First-principles data

| Crystal | System | Functional | Remark | Smallest eigenvalue of the static dielectric tensor | Second-largest eigenvalue of the total (electronic + ionic) dielectric tensor | Largest principal static dielectric constant |
|---|---|---|---|---|---|---|
| superlattice of alternating (001) layers of perovskite BaTiO₃ and BaZrO₃ | 3 and 1 cation planes in turn, stress-free, space group Pmc21, pseudocubic axes a ≤ b, single domain at 0 K and fixed strain | PBEsol | the same calculation in r2SCAN+rVV10 missed its lab check; the cell is polar, so this may be a frozen ferroelectric's response | 26.2 | 36.2 | 103 |